TaNbSn4 (I422), +3% (110) biaxial strain; r2SCAN; strain component in the direction normal to (110) -1.715 %
La2Ni4CuSi3 (P-4m2), -1% (110) biaxial strain; r2SCAN; strain component in the direction normal to (110) 1.514 %